When the etch step (*O)2SiF2 + H2(g) → (*O)SiHF2 + *OH (H2 breaking the Si-O back bond; once the site has reacted with 1 HF) on SiO$_2$ (amorphous, OH surface density 4.1/nm²) (at the silicon atom that originally has 1.57 and 1.58 Å Si-F bonds and 1.60 and 1.61 Å Si-O bonds, losing the 1.61 Å bond, 1.45 nm² per cell) is calculated with r²SCAN+rVV10 (remark: one patch of a glass that a learned potential made; one site of one small amorphous model; the surface is metastable, as it has a lower form), the ΔZPE‡ (relative to the adsorbed state) is 0.08 eV, the change in zero-point energy from the separated reactants to the transition state is 0.11 eV, the ΔZPE for reactant adsorption is 0.03 eV and the ZPE correction to the reaction energy (separated reactants → product) is 0.22 eV.